Calculations on a metal with a share of the trapped electrons at an O vacancy holding one H (charge -1; with two electrons trapped on metals) in amorphous In-Ga-Zn oxide (In:Ga:Zn = 2:1:2) with r2SCAN ΔSCF (remark: not checked against measurements; a learned potential made the glass; without the cell's charged background, about 0.2 eV higher per unit of positive charge; most sites may ionize in a larger cell; some sites aren't minima in HSE06; some sites include a lasting rearrangement of the glass; most sites are probably less stable than at charge +1) yield a ΔE_B(In 3d) relative to the In average in the defect-free film (mean of the 6 sites coordinated to 3 O) of -0.34 eV, a ΔE_B(In 3d) relative to the In average in the defect-free film (mean of the 13 sites coordinated to 4 O) of -0.27 eV, a site-averaged indium 3d core-electron binding energy shift (ΔCEBE) for the 3 sites bonded to 4 oxygen and 1 hydrogen atoms, relative to the indium mean in the defect-free film of -0.12 eV and a ΔE_B(In 3d) relative to the In average in the defect-free film (mean of the 5 sites coordinated to 5 O) of -0.45 eV.
Calculations on an In atom (bonded to 5 O at 2.07 to 2.46 Å and 1 S at 2.68 Å; bonded to the added S; 0.9 Å into the amorphous HfO2 from the interface) at an O vacancy with added S (charge +6; 2.2 Å into the amorphous HfO2 from the interface) in a stack of amorphous HfO2 on an amorphous In2O3 substrate with r2SCAN ΔSCF on HSE06 geometries (remark: atoms' shifts narrowly missed their lab check; one small model of the interface; includes a wider rearrangement of the stack; includes this model's interface dipole) yield an In 3d binding energy shift relative to the average inside the defect-free amorphous In2O3 of 0.98 eV.
Calculations on an In atom (neighbours O at 2.02, 2.12, 2.15, 2.17 and 2.20 Å; nearest metal In at 3.17 Å; 2.36 Å from the defect) at an O vacancy (charge +2; the missing O was bonded to 4 In; nearest metals In at 2.2 Å, In at 2.2 Å, In at 2.4 Å, In at 2.4 Å and In at 3.0 Å) in amorphous ternary oxide containing indium and zinc in a mole ratio of 5 to 1 with HSE06 ΔSCF on r2SCAN geometries (remark: not checked against measurements; a learned potential made the glass; without the cell's charged background, about 0.2 eV higher per unit of positive charge) yield a ΔE_B(In 3d) with respect to the pristine-film In average of -0.09 eV.
With r2SCAN ΔSCF, we obtain for an In atom (with a share of the trapped electrons; neighbours O at 2.04, 2.10 and 2.16 Å; nearest metal In at 2.77 Å; 2.69 Å from the defect) at interstitial H (charge -1; as a hydroxyl; nearest metals Zn at 2.5 Å, Zn at 2.5 Å, In at 2.7 Å, Zn at 2.7 Å and Zn at 2.8 Å) in a-InGaZnO (In:Ga:Zn = 1:1:4) (remark: not checked against measurements; a learned potential made the glass; metals trap two of the electrons, and in HSE06 such forms are almost never as stable as charge +1; includes a lasting rearrangement of the glass; without the cell's charged background, about 0.2 eV higher per unit of positive charge) a ΔE_B(In 3d) with respect to the pristine-film In average of -0.22 eV.
With LAK ΔSCF on r2SCAN geometries, we obtain for an In atom (neighbours O at 2.07, 2.09, 2.09, 2.13 and 2.27 Å; nearest metal Zn at 3.03 Å; 2.8 Å from the defect) at interstitial H (charge +1; as a hydroxyl; nearest metals Zn at 2.4 Å, Zn at 2.5 Å, Zn at 2.7 Å, In at 2.8 Å and Zn at 3.0 Å) in amorphous ternary oxide containing indium and zinc in a mole ratio of 1 to 3 (remark: not checked against measurements; a learned potential made the glass; without the cell's charged background, about 0.2 eV higher per unit of positive charge) a ΔE_B(In 3d) with respect to the pristine-film In average of 0.21 eV.
With r2SCAN ΔSCF, we obtain for an In atom (neighbours O at 2.14, 2.15, 2.16, 2.20, 2.45 and 2.51 Å; nearest metal In at 3.17 Å; 2.19 Å from the defect) at an O vacancy (charge +2; the missing O was bonded to 2 In, 1 Ga and 1 Zn; nearest metals Ga at 2.0 Å, In at 2.1 Å, Zn at 2.2 Å, In at 2.2 Å and In at 3.4 Å) in a-InGaZnO (In:Ga:Zn = 3:2:1) (remark: not checked against measurements; a learned potential made the glass; without the cell's charged background, about 0.2 eV higher per unit of positive charge) a ΔE_B(In 3d) with respect to the pristine-film In average of 0.35 eV.
With r2SCAN ΔSCF on HSE06 geometries, we obtain for an In atom (bonded to 5 O at 2.04 to 2.32 Å; 3.1 Å from the defect's centre; 0.5 Å into the amorphous InGaZn4O7 from the interface) at an O vacancy (charge +2; 2.0 Å into the amorphous InGaZn4O7 from the interface) in a stack of amorphous HfO2 on an amorphous InGaZn4O7 substrate (remark: atoms' shifts narrowly missed their lab check; one small model of the interface; includes a wider rearrangement of the stack; atoms move off their sites) an In 3d binding energy shift relative to the average inside the defect-free amorphous InGaZn4O7 of 0.55 eV.
With r2SCAN ΔSCF, we obtain for an In atom (neighbours O at 2.05, 2.11, 2.18 and 2.23 Å; H at 1.71 Å; nearest metal Ga at 3.21 Å; 1.71 Å from the defect) at an O vacancy holding one H (charge -1; as H on metal; the missing O was bonded to 2 In and 1 Ga; nearest metals In at 1.6 Å, Ga at 1.8 Å, In at 2.5 Å, Ga at 3.1 Å and Ga at 3.3 Å) in amorphous ternary oxide containing indium and gallium in a mole ratio of 1 to 2 (remark: not checked against measurements; a learned potential made the glass; metals trap two of the electrons, and in HSE06 such forms are almost never as stable as charge +1; without the cell's charged background, about 0.2 eV higher per unit of positive charge) a ΔE_B(In 3d) with respect to the pristine-film In average of -0.65 eV.
With LAK ΔSCF on r2SCAN geometries, we obtain for an In atom (with a share of the trapped electrons; neighbours O at 2.11, 2.17, 2.20 and 2.20 Å; nearest metal Zn at 3.02 Å; 2.08 Å from the defect) at an O vacancy (charge 0; the missing O was bonded to 2 In and 2 Zn; nearest metals Zn at 1.7 Å, In at 2.1 Å, In at 2.1 Å, Zn at 2.7 Å and Zn at 3.3 Å) in amorphous In-Zn oxide (In:Zn = 1:2) (remark: not checked against measurements; a learned potential made the glass; it may ionize in a larger cell) a ΔE_B(In 3d) with respect to the pristine-film In average of -0.34 eV.
Calculations on zinc substituting for indium neighboring zinc substituting for indium (Zn_In–Zn_In) in cubic indium sesquioxide (charge 0, on the In site with 6 O at 2.13 to 2.23 Å, atom: In with 5 O at 2.10 to 2.20 Å, 3.5 Å from the defect) with PBEsol ΔSCF on r2SCAN geometries (remark: such values missed their lab check, which had only other elements) yield an In 3d binding energy shift with respect to the corresponding site in the pristine bulk of 0.23 eV and an In 3d core-level shift with respect to the site-averaged pristine bulk value of 0.24 eV.
With LAK ΔSCF on r2SCAN geometries, we obtain for an In atom (with a share of the trapped electrons; neighbours O at 2.06, 2.24 and 2.30 Å; nearest metal In at 2.91 Å; 1.34 Å from the defect) at an O vacancy (charge 0; the missing O was bonded to 2 In and 1 Ga; nearest metals In at 1.3 Å, In at 1.8 Å, Ga at 2.9 Å, Zn at 3.3 Å and Zn at 3.5 Å) in amorphous In-Ga-Zn oxide (In:Ga:Zn = 1:3:2) (remark: not checked against measurements; a learned potential made the glass) a ΔE_B(In 3d) with respect to the pristine-film In average of -0.19 eV.
With HSE06 ΔSCF on r2SCAN geometries, we obtain for selenium substituting for phosphorus neighboring antisite phosphorus on the indium sublattice (Se_P–P_In) in indium(III) phosphide (charge +1, atom: In with 3 P at 2.52 to 2.55 Å and 1 Se at 2.62 Å, 2.6 Å from the defect) (remark: such values missed their lab check, which had only other elements; one k-point can split like atoms by about 0.3 eV) an In 3d XPS chemical shift relative to the defect-free host of 0.30 eV.